[PBEsol] intermetallic FeCoPt₃Ni₄ (Cm): energy of mixing from Co2Pt3Ni4 and Fe2Pt3Ni4 in the C2/m structure = -4.877 meV/atom, Poisson's ratio (Hill average) = 0.311, longitudinal speed of sound in a polycrystal = 5.184 km/s, transverse speed of sound in a polycrystal = 2.716 km/s, elastic Debye temperature = 392.9 K